Computed values

1. Al2As4Ca3 [C2/c, no. 15], +2.4% biaxial strain in the (010) plane: HSE06 longest distance from Ca to its first shell of neighbours 3.841 Å, strain normal to the (010) plane -1.106 %